When MgZnTe2 [Cm] is calculated with r2SCAN+rVV10, the rms displacement along one axis at 298 K (Mg) is 0.138 Å, the rms displacement along one axis at 298 K (Zn) is 0.135 Å and the rms displacement along one axis at 298 K (Te) is 0.121 Å.